First-principles data

r2SCAN+rVV10 with HSE06 band edges run on NiS(11-20)/Li2Te(111) Schottky contact (remark: this method failed a lab check: a barrier's change between two metals on one substrate) finished: Schottky barrier height for electrons = 2.71 eV, Schottky barrier height for holes = 0.208 eV
r2SCAN+rVV10 with HSE06 band edges run on monolayer WS2 on Ru(11-20) (remark: this method failed a lab check: a barrier's change between two contacts, against spectra) finished: Schottky barrier height for electrons = 0.895 eV, Schottky barrier height for holes = 1.17 eV
r2SCAN+rVV10 with HSE06 band edges run on In(101)/Ag2SO4(001) Schottky contact (remark: this method failed a lab check: a barrier's change between two metals on one substrate) finished: Schottky barrier height for electrons = 1.00 eV, Schottky barrier height for holes = 2.16 eV
r2SCAN+rVV10 with HSE06 band edges run on Pm-3m TaIr3(100) on Fm-3m MgO(100) (remark: this method failed a lab check: a barrier's change between two metals on one substrate) finished: Schottky barrier height for electrons = 2.80 eV, Schottky barrier height for holes = 3.89 eV
r2SCAN+rVV10 with HSE06 band edges run on In(110)/GaSb(100) Schottky contact, fit 4 (remark: this method failed a lab check: a barrier's change between two metals on one substrate) finished: Schottky barrier height for electrons = 0.604 eV, Schottky barrier height for holes = 0.0104 eV; vs experiment: In on GaSb: Schottky barrier for electrons = 0.6 eV (300 K, n-type, highest reported value)
r2SCAN+rVV10 with HSE06 band edges run on In(101)/rhombohedral Ga2O3(0001) Schottky contact (remark: this method failed a lab check: a barrier's change between two metals on one substrate) finished: Schottky barrier height for electrons = 0.991 eV, Schottky barrier height for holes = 3.64 eV
r2SCAN+rVV10 with HSE06 band edges run on Ti6O(0001)/GaSb(111)A Schottky contact (remark: this method failed a lab check: a barrier's change between two metals on one substrate) finished: Schottky barrier height for electrons = 0.247 eV, Schottky barrier height for holes = 0.368 eV
r2SCAN with HSE06 band edges run on interface between TiN and InGaP2(001) (remark: this method failed a lab check: a barrier's change between two contacts on one III–V crystal; this method failed a lab check: a barrier's change between two nitrides or other such compounds on Si or Ge) finished: Schottky barrier height for electrons = 1.06 eV, Schottky barrier height for holes = 0.677 eV
r2SCAN+rVV10 with HSE06 band edges run on orthorhombic perovskite-type CaTiO3(100)/Cr(110) interface finished: Schottky barrier height for electrons = 0.0675 eV
r2SCAN with HSE06 band edges run on interface between Ni2Si and Ge(111) finished: Schottky barrier height for electrons = 0.543 eV, Schottky barrier height for holes = 0.110 eV
r2SCAN+rVV10 with HSE06 band edges run on V2AlC(0001)/AgLaOS(001) Schottky contact (remark: this method failed a lab check: a barrier's change between two metals on one substrate) finished: Schottky barrier height for electrons = 1.64 eV, Schottky barrier height for holes = 0.752 eV
r2SCAN+rVV10 with HSE06 band edges run on VTe2 contact to ZrS3 monolayer (remark: this method failed a lab check: a barrier's change between two contacts, against spectra) finished: Schottky barrier height for electrons = 0.324 eV, Schottky barrier height for holes = 1.70 eV
r2SCAN+rVV10 with HSE06 band edges run on P63/mmc AuSn(10-11) on Fm-3m NaI(100) (remark: this method failed a lab check: a barrier's change between two metals on one substrate) finished: Schottky barrier height for electrons = 2.36 eV, Schottky barrier height for holes = 2.11 eV
r2SCAN+rVV10 with HSE06 band edges run on Ta3B2(100)/InGaZnO4(11-20) Schottky contact (remark: this method failed a lab check: a barrier's change between two metals on one substrate) finished: Schottky barrier height for electrons = -0.0326 eV, Schottky barrier height for holes = 3.02 eV
r2SCAN+rVV10 with HSE06 band edges run on CuSe2(010)/SnO2(101) Schottky contact (remark: this method failed a lab check: a barrier's change between two metals on one substrate) finished: Schottky barrier height for electrons = 0.0748 eV, Schottky barrier height for holes = 2.78 eV
r2SCAN+rVV10 with HSE06 band edges run on Hf-terminated orthorhombic perovskite-type SrHfO3(101)/TiN(001) interface finished: Schottky barrier height for electrons = 1.65 eV
r2SCAN+rVV10 with HSE06 band edges run on cubic TaN(100)/CaZrO3(100) Schottky contact (remark: this method failed a lab check: a barrier's change between two metals on one substrate) finished: Schottky barrier height for electrons = 1.01 eV, Schottky barrier height for holes = 4.62 eV
r2SCAN+rVV10 with HSE06 band edges run on Pd(111)/MgSb2O6(100) Schottky contact, fit 2 (remark: this method failed a lab check: a barrier's change between two metals on one substrate) finished: Schottky barrier height for electrons = 0.645 eV, Schottky barrier height for holes = 2.63 eV
r2SCAN+rVV10 with HSE06 band edges run on Au(110)/BiScO3(010) Schottky contact (remark: this method failed a lab check: a barrier's change between two metals on one substrate) finished: Schottky barrier height for electrons = 1.25 eV, Schottky barrier height for holes = 2.34 eV
r2SCAN+rVV10 with HSE06 band edges run on V2AlC(0001)/LiF(100) Schottky contact (remark: this method failed a lab check: a barrier's change between two metals on one substrate) finished: Schottky barrier height for electrons = 5.98 eV, Schottky barrier height for holes = 5.87 eV
r2SCAN+rVV10 with HSE06 band edges run on Pt(111) contact to TiS3 monolayer (remark: this method failed a lab check: a barrier's change between two contacts, against spectra) finished: Schottky barrier height for electrons = 0.211 eV, Schottky barrier height for holes = 0.904 eV
r2SCAN+rVV10 with HSE06 band edges run on Mo2B(001)/MoSe2(0001) Schottky contact (remark: this method failed a lab check: a barrier's change between two metals on one substrate) finished: Schottky barrier height for electrons = 0.539 eV, Schottky barrier height for holes = 0.862 eV
r2SCAN+rVV10 with HSE06 band edges run on Mo2B(211)/Ge(100) Schottky contact, fit 2 (remark: this method failed a lab check: a barrier's change between two metals on one substrate) finished: Schottky barrier height for electrons = 0.627 eV, Schottky barrier height for holes = 0.0441 eV
r2SCAN+rVV10 with HSE06 band edges run on PrH2(110)/CaS(100) Schottky contact, fit 2 (remark: this method failed a lab check: a barrier's change between two metals on one substrate; 4f levels left out) finished: Schottky barrier height for electrons = 0.234 eV, Schottky barrier height for holes = 3.16 eV
r2SCAN with HSE06 band edges run on Lu3Si5 on Si(111) finished: Schottky barrier height for electrons = 0.149 eV, Schottky barrier height for holes = 0.970 eV
r2SCAN+rVV10 with HSE06 band edges run on cubic perovskite-type KTaO3(110)/Pt(001) interface finished: Schottky barrier height for electrons = 0.439 eV
r2SCAN with hybrid band edges run on 4H-SiC–a-Al0.8Sc0.2O1.5 interface (remark: a learned potential made the glass; this method failed a lab check: barrier for electrons) finished: conduction-band edge of Al0.8Sc0.2O1.5 above that of 4H-SiC = 1.22 eV
r2SCAN+rVV10 with HSE06 band edges run on ZrNi3(10-10)/MgGeO3(110) Schottky contact (remark: this method failed a lab check: a barrier's change between two metals on one substrate) finished: Schottky barrier height for electrons = 0.421 eV, Schottky barrier height for holes = 4.16 eV
r2SCAN with HSE06 band edges run on interface between Pt3Si and SiGe(110) finished: Schottky barrier height for electrons = 0.818 eV, Schottky barrier height for holes = 0.217 eV
r2SCAN+rVV10 with HSE06 band edges run on P63/mmc Hf(0001) on P-3m1 CaO2H2(0001) (remark: this method failed a lab check: a barrier's change between two metals on one substrate) finished: Schottky barrier height for electrons = 1.63 eV, Schottky barrier height for holes = 4.51 eV
r2SCAN+rVV10 with HSE06 band edges run on P63/mmc Ru(10-11) on Fd-3m C(100), fit 4 (remark: this method failed a lab check: a barrier's change between two metals on one substrate) finished: Schottky barrier height for electrons = 4.39 eV, Schottky barrier height for holes = 0.914 eV
r2SCAN+rVV10 with HSE06 band edges run on HfC(100)/cubic ZnS(100) Schottky contact (remark: this method failed a lab check: a barrier's change between two metals on one substrate) finished: Schottky barrier height for electrons = 2.01 eV, Schottky barrier height for holes = 1.40 eV